{"formula": "low-cristobalite SiO₂(101) (single-silanol coverage: 4.9 nm⁻²)", "case": "band of the bend of OH bonded to Si (mixed with the motion of the slab's own bonds; Si-O stretch of OH bonded to Si; the higher in wavenumber of 2 such; 4 modes per cell) at the reacting site before the step O-H* + Hf(OMe)4 → O-Hf(OMe)3* + MeOH, 1.6 nm² cell", "xc": "PBEsol", "remark": "not checked against measurements", "out-of-plane IR intensity per cell [km/mol]": 93}
{"formula": "β-Si3N4(0001) with 6.0 F and 6.0 NH per nm²", "case": "band of the bend of NH bonded to two Si (mixed with the antisymmetric Si-N stretch of NH bonded to two Si; 9 modes per cell), 1.5 nm² cell", "xc": "r2SCAN+rVV10", "remark": "not checked against measurements", "out-of-plane IR intensity per cell [km/mol]": 180}